Computed values

Within r2SCAN+rVV10, a Si dangling bond (backed by three Si) near the interface of HfO2 on Si(001) (0.7 Å into the Si from interface 2, the lower (001) face of Si against HfO2, total charge 0, reaction: Si-H + H2O → Si-OH + H2) (remark: one path at one site in one model; an end point may not be fully relaxed; not checked against measurements) is found to have a reactant-state energy measured from the neutral passivated site and a gas-phase H2O molecule at infinite separation of -0.98 eV.
a Si₂Ge≡Si• centre near the HfO2/SiO2/Si0.75Ge0.25(001) interface, Si0.75Ge0.25 pseudomorphically strained to Si (0.4 Å into the Si0.75Ge0.25 from interface 1, the upper (001) face of Si0.75Ge0.25 against SiO2, total charge 0, reaction: Si-H + H2O → Si-OH + H2) was studied in HSE06 (remark: one path at one site in one model; the molecule starts bonded to another atom; not checked against measurements), where its reactant-state energy measured from the neutral passivated site and a gas-phase H2O molecule at infinite separation equals -1.46 eV.
a Ga dangling bond (backed by two As and one O) near the interface of Al2O3 on cation-terminated In0.5Ga0.5As(001) (0.5 Å into the In0.5Ga0.5As from interface 2, the lower cation-terminated (001) face of In0.5Ga0.5As against Al2O3, total charge 0, reaction: Ga-F + H2O → Ga-OH + HF) was studied in HSE06 (remark: one path at one site in one model; an end point may not be fully relaxed; the path dips below its start; not checked against measurements), where its reactant-state energy measured from the neutral passivated site and a gas-phase H2O molecule at infinite separation equals 0.40 eV.
a Si dangling bond (backed by three O) near the interface of SiO2 on Si0.5Ge0.5(001) strained to Si (3.6 Å into the amorphous SiO2 from interface 2, total charge 0, reaction: Si-F + H2O → Si-OH + HF) was studied in r²SCAN (remark: one path at one site in one model; not checked against measurements), where its reactant-state energy measured from the neutral passivated site and a gas-phase H2O molecule at infinite separation equals -0.26 eV and its TS energy vs. isolated neutral passivated site + H2O(g) equals 1.02 eV.
an O3≡Si• dangling bond near the SiO2/Si(001) interface (3.1 Å into the amorphous SiO2 from interface 1, total charge 0, reaction: Si-Cl + H2O → Si-OH + HCl) was studied in HISS (remark: one path at one site in one model; the reactants have a lower arrangement; not checked against measurements), where its reactant-state energy measured from the neutral passivated site and a gas-phase H2O molecule at infinite separation equals 0.36 eV.
Within RPBE, a Si dangling bond (backed by two O and one Si) near the interface of SiO2 on Si0.75Ge0.25(110) strained to Si (1.4 Å into the amorphous SiO2 from interface 1, total charge 0, reaction: Si-F + H2O → Si-OH + HF) (remark: one path at one site in one model; an end point may not be fully relaxed; the reactants have a lower arrangement; not checked against measurements) is found to have a reactant-state energy measured from the neutral passivated site and a gas-phase H2O molecule at infinite separation of 1.24 eV.